α-Al$_2$O$_3$, hafnium–carbon defect pair ($\mathrm{Hf_{Al}}$–$\mathrm{C_{O}}$), charge 0, spin 1/2, about C1 symmetry, nucleus: Hf with 5 O at 1.99 to 2.15 Å and 1 C at 2.05 Å, part of the defect, 2.05 Å from the atom with the most spin | HSE06 (remark: the isotropic part lacks core polarization) | isotropic ¹⁷⁷Hf hyperfine coupling a 215 MHz | axial ¹⁷⁷Hf hyperfine coupling b (A∥ = a + 2b) 20.0 MHz
ordered Hf$_{0.5}$Zr$_{0.5}$O$_2$ in No. 7, nitrogen–nitrogen defect pair ($\mathrm{N_{O}}$–$\mathrm{N_{O}}$), polar orthorhombic phase, Hf and Zr in alternate (001) planes, charge +1, spin 1/2, on the O site with 1 Hf and 2 Zr at a mean 2.11 Å and the O site with 1 Hf and 2 Zr at a mean 2.11 Å, about C1 symmetry, nucleus: Hf with 6 O at 2.04 to 2.25 Å and 1 N at 2.34 Å, 3.18 Å from the atom with the most spin | DD-PBE0 on HSE06 geometries (remark: the isotropic part lacks core polarization) | isotropic ¹⁷⁷Hf hyperfine coupling a 82.0 MHz | axial ¹⁷⁷Hf hyperfine coupling b (A∥ = a + 2b) 5.76 MHz
orthorhombic HfO$_2$ in No. 29, carbon–carbon defect pair ($\mathrm{C_{O}}$–$\mathrm{C_{O}}$), charge +1, spin 1/2, on the O site with 4 Hf at a mean 2.18 Å and the O site with 4 Hf at a mean 2.18 Å, about C1 symmetry, nucleus: Hf with 6 O at 2.02 to 2.26 Å and 1 C at 2.43 Å, 2.43 Å from the atom with the most spin | DD-PBE0 on HSE06 geometries (remark: hardly checked against measurements for such a metal; the electron may be partly the host's own; the orbital term is left out, and may be large; the isotropic part lacks core polarization) | isotropic ¹⁷⁷Hf hyperfine coupling a -11.6 MHz | axial ¹⁷⁷Hf hyperfine coupling b (A∥ = a + 2b) -0.50 MHz
tetragonal HfSiO$_4$ in No. 141, manganese incorporated on the hafnium sublattice, charge 0, spin 3/2, about C2v symmetry, nucleus: Hf with 8 O at 2.09 to 2.27 Å, 3.47 Å from the atom with the most spin, mean of 2 alike | r2SCAN on HSE06 geometries (remark: hardly checked against measurements for such a metal; the isotropic part lacks core polarization) | isotropic ¹⁷⁷Hf hyperfine coupling a 2.15 MHz | axial ¹⁷⁷Hf hyperfine coupling b (A∥ = a + 2b) 0.21 MHz
cubic Y$_2$O$_3$, oxygen–hafnium defect pair ($\mathrm{O_{i}}$–$\mathrm{Hf_{Y}}$), charge 0, spin 1/2, on the Y site with 6 O at a mean 2.28 Å, about C1 symmetry, nucleus: Hf with 7 O at 2.11 to 2.23 Å, part of the defect, 2.11 Å from the atom with the most spin | r2SCAN on HSE06 geometries (remark: this charge is never the stable one; the isotropic part lacks core polarization) | isotropic ¹⁷⁷Hf hyperfine coupling a -23.8 MHz | axial ¹⁷⁷Hf hyperfine coupling b (A∥ = a + 2b) -0.80 MHz
wurtzite AlN in P63mc, Hf on Al's site next to Li on Al's site, charge +1, spin 1, about Cs symmetry, nucleus: Hf with 5 N at 1.99 to 2.82 Å, part of the defect, 4.43 Å from the atom with the most spin | DD-PBE0 on HSE06 geometries (remark: the isotropic part lacks core polarization) | isotropic ¹⁷⁷Hf hyperfine coupling a -0.02 MHz | axial ¹⁷⁷Hf hyperfine coupling b (A∥ = a + 2b) 0.51 MHz